Computed values

Crystal; Case; Theory; Remark; Result
aqueous H2O2 oxidizing the Si-Si bond of the silicon model cluster SiH3-SiH3; 6 further explicit waters, etchant at 1 mol/L, multistep oxidation; ωB97M-V/SMD//B3LYP-D4; this method missed its lab check; "reactant-complex free energy at 25 °C, referenced to the free reactants 28.0 kJ/mol; Gibbs free energy of the first transition state (Si-O bond formation and 2 H transfers) relative to the separated reactants at 25 °C 102.3 kJ/mol; Gibbs free energy of the intermediate (adduct) relative to the separated reactants at 25 °C 91.2 kJ/mol; ΔG‡ of TS2 measured from the separated reactants at 25 °C (Si–O formation with Si–Si and O–O scission and 2 H transfers) 129.3 kJ/mol; G_rel of the product complex (25 °C, reference: infinitely separated reactants) -474.1 kJ/mol"
gas-phase EtCp protonolysis (EtCp)Rh(CO)2 + HCl → RhCl(CO)2 + EtCpH; EtCpH: 1-ethylcyclopentadiene; ωB97X-D3(BJ); -; "Rh-Cl distance (new bond, first product) 2.24 Å; Mayer bond index for the Rh-Cl bond formed in the first product 0.84; charge on Rh in the first product from Hirshfeld population analysis 0.27 e; newly formed H–C bond distance in product 2 1.11 Å; H–C Mayer bond order in the second product (new bond) 0.92"
β-trisilicon tetranitride; pair made of Si on the N site and an Al-for-Si substitution, in its lowest form at each charge; DD-r2SCAN; "the pair may not be bound; not checked against measurements"; "defect relaxation volume for q = 0 18.8 Å³; dE_f/dε for biaxial strain in the (001) plane, tension positive, q = 0 -739 meV/%; strain derivative of the defect formation energy for uniaxial stress along [100] (tensile strain positive), charge state 0, minimum over defect orientations -243 meV/%; highest slope of formation energy vs. tensile strain among defect orientations, uniaxial stress along [100], charge 0 -183 meV/%"
reactant complex of the gas-phase oxidative addition Rh(EtCp)(CO) + CH3OH → RhH(CH3O)(EtCp)(CO); singlet; ωB97M-V//ωB97X-D3(BJ); not checked against measurements; enthalpy change from the free reactants at 298 K -81.4 kJ/mol